DFT results

NaB3SeO7 [P21/c] was studied in DFT-r2SCAN, where its mean Bader basin volume (Na) equals 8.8 Å³, its mean Bader basin volume (B) equals 1.5 Å³, its mean Bader basin volume (Se) equals 17.1 Å³ and its mean Bader basin volume (O) equals 16.6 Å³.